DFT results

Task: estimate the HSE06 result for anti-K2NiF4-type Ba$_{4}$As$_{2}$O.
Answer: theoretical band gap E$_{g}$ 1.24 eV

Q: What does HSE06 give for BaCN2 (Pnnm)?
A: The theoretical band gap E$_{g}$ is 4.76 eV.